Simulation summary

AM05 run on MnFe₂Al₃, (101) surface slab, about 8 Å thick ({310} on the underlying cubic axes), with In for the outermost Al finished: net spin moment = 0.8 μ_B/atom
HSE06 run on YTi₂Ga₂(100) surface (I4/mmm, tetragonal), 4.0 Å film finished: net spin moment = 0.7 μ_B/atom
AM05 run on VZn₈ (I4/mmm, tetragonal) finished: net spin moment = 0.1 μ_B/atom
r²SCAN run on Sc2FeAl4Ge2 (I4/mmm), (100) surface, 4.0 Å film finished: net spin moment = 0.3 μ_B/atom
HSE06 run on KGdTe4 (P4/nbm) finished: net spin moment = 1.2 μ_B/atom
PBEsol+SOC run on VCo3 (Pm-3m), (111) surface, 4.0 Å film (remark: doubtful) finished: net spin moment = 0.6 μ_B/atom
PBEsol run on Na₆CrFeSi₂C₂O₁₄ (Pm, monoclinic) (remark: not the ground state) finished: net spin moment = 0.3 μ_B/atom
PBEsol run on RuAgCu₂ (P3m1, trigonal) (remark: doubtful) finished: net spin moment = 0.1 μ_B/atom